DFT results

amorphous indium-zinc oxide (1:3 In:Zn), O atom (neighbours Zn at 1.90 Å (which has 4 O), Zn at 1.95 Å (4 O), Zn at 2.01 Å (4 O), In at 2.16 Å (5 O)), pristine structure from quench run 7; HSE06 ΔSCF on r2SCAN geometries (remark: not checked against measurements; a learned potential made the glass); XPS chemical shift ΔEb of the O 1s level relative to its mean in the defect-free film 0.24 eV
rutile GeO₂ [P4₂/mnm, No. 136], Pt substitutional on Ge; DD-RSH-CAM; q_max (stable charge states) 2 e; minimum stable charge state 0.00 e